DFT results

ordered LiMg0.5Hg0.5N (space group R3m) by HSEsol → theoretical VBM–CBM gap 0.44 eV
Ag3Cu3Ga2 (space group Pmmm), on the lattice of Pd3Cu3Ga2 by r2SCAN → avg. NN distance r_NN 2.594 Å, ⟨d_NN⟩ (Ag site, 12-fold coordination) 2.682 Å